Computed values

With optB88-vdW//rev-vdW-DF2, we obtain for the reaction SiH2Br2* → SiH2Br* + Br* on Sc/Si-terminated ScSi(010) (axes c < a < b) (remark: the same calculation in rev-vdW-DF2 missed its lab check; it probably has a faster way to split; no saddle was found on the path) an apparent barrier along the proposed path, referenced to the gas-phase reactant of -3.30 eV.
Calculations on the reaction Ni(Me-amd)2* → Ni(Me-amd)* + Me-amd* on Al/Ni-terminated NiAl(110) precovered with 12.2 Al per nm² (1.64 nm² cell, Me-amd: N,N'-dimethylacetamidinate) with rev-vdW-DF2 (remark: this method missed its lab check on clean surfaces' barriers; the barrier may be far too high, as the top wasn't joined to the reactant; no saddle, as the path falls straight to the products; further bonds break past the saddle) yield an apparent barrier along the proposed path, referenced to the gas-phase reactant of -4.11 eV.
Calculations on the reaction Ru(CO)4* → Ru(CO)3* + CO* on Ru/Si-terminated CsCl-type RuSi(110) precovered with 6.2 CH3 per nm² (0.97 nm² cell) with rev-vdW-DF2 (remark: this method missed its lab check on clean surfaces' barriers; the surface itself rearranges; the layer rearranges into a higher form than its reference, and a lower one may exist; no saddle, as the path falls straight to the products; the top lies below the separated reactants or products) yield an apparent barrier along the proposed path, referenced to the gas-phase reactant of -2.58 eV.
Calculations on the reaction O3* → O2* + O* on Ru(10-15) precovered with 0.6 cymene per nm² (1.69 nm² cell, cymene: p-cymene) with RPBE//rev-vdW-DF2 (remark: the search may have missed a lower arrangement of the layer; no saddle, as the path falls straight to the products; a reactant or product has no intact minimum) yield an apparent barrier along the proposed path, referenced to the gas-phase reactant of -2.78 eV.
Calculations on O$_{3}$* dissociation to O$_{2}$* + O* on O/Ir(111) with an initial coverage of 5.8 O atoms/nm² (lateral cell area: 1.03 nm²) with r2SCAN+rVV10//rev-vdW-DF2 (remark: the same calculation in rev-vdW-DF2 missed its lab check on clean surfaces' barriers; any barrier to entering the layer is left out; no saddle was found on the path) yield an apparent barrier along the proposed path, referenced to the gas-phase reactant of -2.87 eV.
With rev-vdW-DF2, we obtain for the cleavage of adsorbed Si$_{3}$H$_{8}$ to adsorbed SiH$_{3}$SiH$_{2}$SiH$_{2}$ plus adsorbed H on Ni/Si-terminated NiSi(111) precovered to 1.9 dmap per nm² (1.54 nm² cell, dmap: 1-dimethylamino-2-propoxide) (remark: this method missed its lab check on clean surfaces' barriers; the layer has a lower arrangement that the search missed; getting through the layer probably has a higher barrier; no saddle, as the path falls straight to the products) an apparent barrier along the proposed path, referenced to the gas-phase reactant of -0.49 eV.
With RPBE//rev-vdW-DF2, we obtain for the reaction Al(CH3)2Cl* → Al(CH3)Cl* + CH3* on Al-terminated γ-TiAl(110) precovered with 3.7 CH3CH(CH3)O per nm² (1.37 nm² cell) (remark: the layer rearranges into a higher form than its reference, and a lower one may exist; the search may have missed a lower arrangement of the layer; any barrier to entering the layer is left out; no saddle, as the path falls straight to the products) an apparent barrier along the proposed path, referenced to the gas-phase reactant of 1.71 eV.
Calculations on the Al(C$_{2}$H$_{5}$)$_{2}$I* → Al(C$_{2}$H$_{5}$)I* + C$_{2}$H$_{5}$* step on Al-terminated D0₂₃ ZrAl$_{3}$(110) with r2SCAN+rVV10//rev-vdW-DF2 (remark: the same calculation in rev-vdW-DF2 missed its lab check; no saddle, as the path falls straight to the products; a reactant or product has no intact minimum; further bonds break past the saddle) yield an apparent barrier along the proposed path, referenced to the gas-phase reactant of -1.85 eV.